{"formula": "BaPdGe3", "sg": "I4mm", "xc": "vdW-DF-C09", "E_f [eV per atom]": -0.7}
{"formula": "TiSn2S6", "sg": "P-31m", "xc": "HSE06+D3(BJ)", "E_f [eV per atom]": -0.9}
{"formula": "InGa3S2Se4", "sg": "Cm", "xc": "GGA-PBEsol", "E_f [eV per atom]": -0.5}
{"formula": "Mg2PdSi2", "sg": "P4/mbm", "xc": "GGA-PBEsol", "E_f [eV per atom]": -0.4}